First-principles data

We ran rev-vdW-DF2 on Ni_2/Gr (prior to any reaction with the substrate) (remark: the same calculation in r2SCAN+rVV10 missed its lab check) and found that its energy of the heaped or upright form less the flat-lying form is -0.17 eV.

We ran r²SCAN+rVV10 on a 3-atom Cu cluster on TiN(111) terminated by a complete F layer at the positions of the next N layer (prior to any reaction with the substrate) (remark: this method missed its lab check; an idealized termination) and found that its energy of the heaped or upright form less the flat-lying form is -0.40 eV.

We ran RPBE on Mo_6 cluster adsorbed on Cu(111) (prior to any reaction with the substrate) (remark: the same calculation in r2SCAN+rVV10 missed its lab check; a larger cell may hold a lower, longer shape; rests on an intact structure that is metastable against reacting with the surface) and found that its energy of the heaped or upright form less the flat-lying form is 0.10 eV.

We ran rev-vdW-DF2 on 6-atom rhodium cluster on an unsupported MoS₂ monolayer with one out of 16 upper-layer S atoms missing (prior to any reaction with the substrate) (remark: the same calculation in r2SCAN+rVV10 missed its lab check; rests on an intact structure that is metastable against reacting with the surface; the program warned about an electronic state) and found that its energy of the heaped or upright form less the flat-lying form is -0.58 eV.

We ran GGA-PBEsol on a 4-atom Cu cluster on the bare m-HfO₂(1̄11) surface (prior to any reaction with the substrate) (remark: the same calculation in r2SCAN+rVV10 missed its lab check) and found that its energy of the heaped or upright form less the flat-lying form is 0.29 eV.

We ran RPBE on a 4-atom Sb cluster on Ti(0001) (unreacted with the surface) (remark: the same calculation in r2SCAN+rVV10 missed its lab check; the slab's magnetism may be an artefact) and found that its energy of the heaped or upright form less the flat-lying form is 4.09 eV.

We ran HSE06+D3(BJ)//r²SCAN+rVV10 on Au_4 cluster on the clean GaAs(110) surface (prior to any reaction with the substrate) (remark: the same calculation in r2SCAN+rVV10 missed its lab check; the flat form isn't level) and found that its energy of the heaped or upright form less the flat-lying form is 0.70 eV.

When 3-atom Au nanocluster on ML h-BN (prior to any reaction with the substrate) is calculated with r²SCAN+rVV10 (remark: this method missed its lab check; the flat form may be barely stable, or a saddle; the flat form isn't level), the energy of the heaped or upright form less the flat-lying form is -0.38 eV.

When Pt_6 on Si(111):CH₃, one CH₃ per outermost Si atom (prior to any reaction with the substrate) is calculated with GGA-PBEsol (remark: the same calculation in r2SCAN+rVV10 missed its lab check; may include a change of the surface itself; a larger cell may hold a lower, longer shape; rests on an intact structure that is metastable against reacting with the surface), the energy of the heaped or upright form less the flat-lying form is -0.74 eV.

We ran HSE06+D3(BJ)//r²SCAN+rVV10 on a 4-atom Pd nanocluster on the hydroxylated α-Al₂O₃(0001) surface carrying 15.3 bridging OH per nm² (prior to any reaction with the substrate) (remark: the same calculation in r2SCAN+rVV10 missed its lab check; may include a change of the surface itself; a much lower form may have been missed; the flat form may be barely stable, or a saddle) and found that its energy of the heaped or upright form less the flat-lying form is -2.32 eV.

We ran rev-vdW-DF2 on Mo_4 cluster on 1L-WSe₂ (prior to any reaction with the substrate) (remark: the same calculation in r2SCAN+rVV10 missed its lab check; rests on an intact structure that is metastable against reacting with the surface) and found that its energy of the heaped or upright form less the flat-lying form is -0.40 eV.

When Rh_3 cluster on the clean TiC(100) surface (prior to any reaction with the substrate) is calculated with RPBE (remark: the same calculation in r2SCAN+rVV10 missed its lab check; rests on an intact structure that is metastable against reacting with the surface), the energy of the heaped or upright form less the flat-lying form is 1.67 eV.

When a 4-atom Zn cluster on bare AlN(10-10) (unreacted with the surface) is calculated with GGA-PBEsol (remark: the same calculation in r2SCAN+rVV10 missed its lab check), the energy of the heaped or upright form less the flat-lying form is 0.32 eV.

We ran RPBE on a 6-atom Nb cluster on W(110) (unreacted with the surface) (remark: the same calculation in r2SCAN+rVV10 missed its lab check) and found that its energy of the heaped or upright form less the flat-lying form is 1.53 eV.

We ran GGA-PBEsol on W_5 cluster on the clean GaN(101̄0) surface (prior to any reaction with the substrate) (remark: the same calculation in r2SCAN+rVV10 missed its lab check; a larger cell may hold a lower, longer shape; rests on an intact structure that is metastable against reacting with the surface) and found that its energy of the heaped or upright form less the flat-lying form is 0.69 eV.

When Mo_2 on H-terminated α-cristobalite SiO₂(101) (Si-H density 4.9 nm⁻²) (prior to any reaction with the substrate) is calculated with r²SCAN+rVV10 (remark: this method missed its lab check; rests on an intact structure that is metastable against reacting with the surface), the energy of the heaped or upright form less the flat-lying form is 0.07 eV.

When Cu_3 on clean β-Mo₂N(001) (prior to any reaction with the substrate) is calculated with GGA-PBEsol (remark: the same calculation in r2SCAN+rVV10 missed its lab check; a much lower form may have been missed), the energy of the heaped or upright form less the flat-lying form is 2.42 eV.

We ran RPBE on a 2-atom Ni cluster on θ-TaN(0001) with a full layer of NH in the sites of the next N (prior to any reaction with the substrate) (remark: the same calculation in r2SCAN+rVV10 missed its lab check; rests on an intact structure that is metastable against reacting with the surface; an idealized termination) and found that its energy of the heaped or upright form less the flat-lying form is -0.56 eV.

We ran r²SCAN+rVV10 on Ni2 adsorbed on single-layer 1T-HfS₂ (prior to any reaction with the substrate) (remark: this method missed its lab check) and found that its energy of the heaped or upright form less the flat-lying form is 2.71 eV.

We ran GGA-PBEsol on a 5-atom Mo cluster on bare α-MoO3(010) (unreacted with the surface) (remark: the same calculation in r2SCAN+rVV10 missed its lab check; an atom lies within the surface; a larger cell may hold a lower, longer shape) and found that its energy of the heaped or upright form less the flat-lying form is -0.70 eV.

We ran r²SCAN+rVV10 on In_5 cluster on the clean ZrN(100) surface (prior to any reaction with the substrate) (remark: this method missed its lab check; the program warned about an electronic state) and found that its energy of the heaped or upright form less the flat-lying form is 0.49 eV.

When Al5 supported on 4H-SiC(0001) with one H bonded to every surface Si atom (prior to any reaction with the substrate) is calculated with r²SCAN+rVV10 (remark: this method missed its lab check; a larger cell may hold a lower, longer shape; rests on an intact structure that is metastable against reacting with the surface), the energy of the heaped or upright form less the flat-lying form is -0.02 eV.

We ran RPBE on Al_4 cluster adsorbed on Ru(0001) (prior to any reaction with the substrate) (remark: the same calculation in r2SCAN+rVV10 missed its lab check; a larger cell may hold a lower, longer shape) and found that its energy of the heaped or upright form less the flat-lying form is 1.33 eV.

We ran RPBE on a 4-atom Mo cluster on Ag(111) (unreacted with the surface) (remark: the same calculation in r2SCAN+rVV10 missed its lab check; rests on an intact structure that is metastable against reacting with the surface) and found that its energy of the heaped or upright form less the flat-lying form is 0.47 eV.